Simulation summary

1. VMn<sub>2</sub>Zn (space group P4/mmm, No. 123): r²SCAN V 3d projected DOS at the Fermi level (states/eV per V atom) 0.16, Mn 3d projected DOS at the Fermi level (states/eV per Mn atom) 0.17, Zn 3d projected DOS at the Fermi level (states/eV per Zn atom) 0.002
2. Ba<sub>3</sub>Au<sub>2</sub>Bi<sub>2</sub> (space group C2/m, No. 12): r²SCAN+rVV10 Ba 5d projected DOS at the Fermi level (states/eV per Ba atom) 0.43, Au 5d projected DOS at the Fermi level (states/eV per Au atom) 0.050, Bi 6s projected DOS at the Fermi level (states/eV per Bi atom) 0.036, Bi 6p projected DOS at the Fermi level (states/eV per Bi atom) 0.67
3. Tl<sub>3</sub>Pu<sub>2</sub>SnTe<sub>6</sub> (space group C2/m, No. 12): r²SCAN+rVV10 Te 5s projected DOS at the Fermi level (states/eV per Te atom) 0.002, Te 5p projected DOS at the Fermi level (states/eV per Te atom) 0.082
4. Zr<sub>2</sub>Nb<sub>4</sub>Al<sub>3</sub>C<sub>3</sub> (space group C2/c, No. 15): r²SCAN Zr 4d projected DOS at the Fermi level (states/eV per Zr atom) 0.52, Nb 4d projected DOS at the Fermi level (states/eV per Nb atom) 0.59, Al 3p projected DOS at the Fermi level (states/eV per Al atom) 0.13, C 2p projected DOS at the Fermi level (states/eV per C atom) 0.083